wurtzite ZnO (P63mc), Ag on Zn's site next to N on O's site, charge +3, spin 1/2, about Cs symmetry, nucleus: Zn with 3 O at 1.89 to 1.90 Å, 2.55 Å from the atom with the most spin
functional: PBEsol on HSE06 geometries
C$_Q$(⁶⁷Zn): 61.7 MHz
Voronoi spin population of the atom: 0.002 electrons

reaction Ti(N(CH3)2)2Cl2* + H* → Ti(N(CH3)2)2Cl* + HCl* on Al-terminated γ-TiAl(110) precovered with 6.6 H per nm², surface cell area 1.37 nm²
functional: harmonic transition-state theory on optB88-vdW//rev-vdW-DF2
remark: the same calculation in rev-vdW-DF2 missed its lab check on clean surfaces' barriers; the layer rearranges into a lower form than its reference; the layer has a lower arrangement that the search missed; only an estimate, as no saddle converged; may be too fast, as any rise to the separated fragments isn't counted
log10 of the forward rate coefficient in s⁻¹ per surface site at 200 °C, for unit coverages of the reactants: -7.9
log10 of the forward rate coefficient in s⁻¹ per surface site at 300 °C, for unit coverages of the reactants: -4.1
log10 of the forward rate coefficient in s⁻¹ per surface site at 400 °C, for unit coverages of the reactants: -1.4